DFT results

HSE06 predicts that a Si dangling bond (backed by two Si and one Ge) with added F near the interface of SiO2 on Si0.5Ge0.5(001) strained to Si (0.8 Å into the Si0.5Ge0.5 from interface 2) (remark: one site in one model; shallow levels aren't counted; a lower structure may be missing) has a stable charge across the gap of Si0.5Ge0.5 of 0.00 e.